1. BaTiO3–BaZrO3 perovskite superlattice with (111) orientation, 3 and 1 cation planes in turn, stress-free, space group Cm, pseudocubic axes a ≤ b ≤ c: DFT (LDA) (remark: not checked against measurements; functionals give different space groups; the cell is polar, so this may be a frozen ferroelectric's response) ionic polarization P_ion (nominal charges) 8.6 μC/cm2
2. regular Hf-O bond near the o-HfO2(100)/a-SiO2 interface, 0.6 Å into the orthorhombic HfO2 from interface 1, total charge 0, reaction: Hf-O + H2 → Hf-H + H-O: r2SCAN + transition-state theory with a kT/h prefactor (remark: one path at one site in one model; not checked against measurements) lg(k_f/s⁻¹), ZPE-corrected, at 125 °C -9.3, lg(k_f/s⁻¹), ZPE-corrected, at 400 °C 0.0, log10(k_reverse [s⁻¹]) at 125 °C, incl. ZPE 3.6, log10(k_reverse [s⁻¹]) at 400 °C, incl. ZPE 7.7